Calculated properties

Within PBEsol on r2SCAN geometries, Mg on Zr's site (3.2 Å into the monoclinic ZrO2(010) from the electrode's outer plane; nearest its centre are Mg at 0.0 Å, O at 2.0 Å and O at 2.0 Å) in a stack of (010)-oriented monoclinic ZrO2 between two (001)-oriented TiN electrodes with O added at an areal density of 5.5 nm⁻² (remark: atoms' shifts narrowly missed their lab check; one small model of the interface; includes a wider rearrangement of the stack) is found to have a defect-induced initial-state ΔE_B(Zr 3d) for one atom at a distance of 3.2 Å from the defect center of -0.17 eV, a defect-induced initial-state ΔE_B(Ti 2p) for one atom at a distance of 3.2 Å from the defect center of -0.03 eV, a defect-induced initial-state ΔE_B(Zr 3d) for one atom at a distance of 3.3 Å from the defect center of -0.19 eV, a defect-induced initial-state ΔE_B(Zr 3d) for one atom at a distance of 3.4 Å from the defect center of -0.06 eV, a defect-induced initial-state ΔE_B(Ti 2p) for one atom at a distance of 3.4 Å from the defect center of -0.12 eV and a defect-induced initial-state ΔE_B(O 1s) for one atom at a distance of 3.5 Å from the defect center of -0.08 eV.

The C_{O}–W_{Hf} center in m-HfO2 (charge -1, spin 1/2, on the O site with 4 Hf at a mean 2.20 Å, about C1 symmetry, nucleus: O with 1 W at 2.00 Å and 2 Hf at 2.05 to 2.12 Å, 2.0 Å from the atom with the most spin) was studied in HSE06, where its isotropic hyperfine interaction with the oxygen-17 nucleus equals 3.37 MHz, its anisotropic ¹⁷O hyperfine coupling constant b (A∥ = a + 2b) equals -6.09 MHz, its C_Q(¹⁷O) equals -2.47 MHz, its nuclear quadrupole coupling asymmetry η equals 0.51, its N↑ − N↓ in the atom's Voronoi cell equals 0.059 electrons and its spin-up minus spin-down p occupation in the atom's PAW sphere equals 0.015 electrons.

gaseous GaMe3(py)⁻ (doublet, anion of: trimethyl(pyridine)gallium) was studied in ωB97X-D3(BJ), where its Hirshfeld charge on Ga equals 0.42 e, its q_Hirshfeld per Me ligand equals -0.30 e, its net Hirshfeld charge of the pyridine ligand equals -0.53 e, its Hirshfeld spin population on the Ga atom equals 0.01, its unpaired spin population on each methyl ligand from Hirshfeld analysis equals 0 and its Hirshfeld spin density on the pyridine ligand equals 0.98.

Within HSE06 on r2SCAN geometries, an O atom (of a hydroxyl; neighbours In at 2.18 Å (which has 6 O), In at 2.29 Å (6 O), In at 2.56 Å (6 O); H at 0.975 Å; 0.97 Å from the defect) at interstitial H (charge +1; as a hydroxyl; nearest metals Zn at 2.5 Å, In at 2.6 Å, In at 2.7 Å, In at 2.9 Å and In at 3.1 Å) in amorphous In-Zn oxide (In:Zn = 5:1) (remark: such values missed their lab check; a learned potential made the glass) is found to have a ¹⁷O quadrupole coupling C_Q (eQV_zz/h) of -5.83 MHz and an asymmetry parameter of the nuclear quadrupole interaction of 0.38.